Computed values

formula  system  method  remark  smallest principal value of the zero-frequency dielectric tensor  middle eigenvalue of the static dielectric tensor  static dielectric constant εs (largest principal component)
anatase cell of 8 TiO₂ units with 3 of its titanium atoms replaced by tellurium  one SQS supercell relaxed to zero stress, P1 symmetry, parent anatase axes, a ≤ b, clamped single-domain response at 0 K  DFT-PBEsol  the same calculation in r2SCAN+rVV10 missed its lab check; the anatase cell is partly reconstructed; the cell is polar, so this may be a frozen ferroelectric's response  22.2  30.0  51.6